We ran LAK on LiAgGa2S4 [I-42m] and found that its me* is 0.28 mₑ.
We ran HSE06 hybrid DFT on monoclinic Al3AsTe2 [#12] and found that its volume per atom is 22.2 A^3/atom.
We ran DFT (PBEsol) on tetragonal Ru3WMo4 [#139] (on the lattice of Ta4WRu3) and found that its electronic density of states near the Fermi level (within about 0.2 eV) is 1.437 states/eV per atom.
When Cs2Li2TiTe4 [C222] is calculated with DFT (PBEsol) (remark: without LO-TO splitting), the highest phonon wavenumber at q = 0 (without LO–TO splitting) is 363 cm⁻¹.